Computed values

In_Hf point defect close to the interface of amorphous HfO2 on amorphous In3GaZn2O8, 2.1 Å into the amorphous HfO2 from interface 1, at a site bonded to 8 O by TASK (remark: one site in one model; a metastable level in HSE06; involves a charge at which the stack's own anions bond to each other; the same calculation in HSE06 missed its lab check) => transition level above valence band of amorphous In3GaZn2O8 (+1/0) 0.04 eV